PBEsol on r2SCAN geometries gives iridium interstitial in amorphous AlN (charge state 0, averaged over the lowest-energy site in each cell) (remark: not checked against measurements; a learned potential made the glass) a formation energy in the Ir-rich limit (bulk Ir reference) of 2.30 eV and an insertion energy relative to an isolated Ir atom of -6.07 eV.
RPBE on rescaled r2SCAN geometries predicts that Cl_i in orthorhombic IrSi in #62 (minimum-energy configuration, Cl uptake from Cl2 gas) (remark: not checked against measurements; the small cell strains the interstitial, raising its energy) has a dissolution energy neglecting zero-point vibrations of 4.93 eV and an energy of dissolution (r2SCAN ZPVE included) of 4.97 eV.
optB86b-vdW on r2SCAN geometries gives Bi_Zr in cubic ZrN in #225 (element-rich limits at μ_i = μ_i(pure element) or where a vacancy formation energy reaches zero, other compounds neglected) (remark: not checked against measurements) a heat of solution of bulk bismuth at the Zr-rich limit of 6.96 eV and a heat of solution of bulk bismuth at the N-rich limit of 4.14 eV.
DD-PBE0 on r2SCAN geometries predicts that Sc_i in a-SiN:H ([H] = 20 at.%) (charge state q = +3, electron chemical potential at midgap, average over the cells' most stable sites) (remark: not checked against measurements; the glass is a bond-switching model) has an insertion energy relative to an isolated Sc atom of -3.20 eV.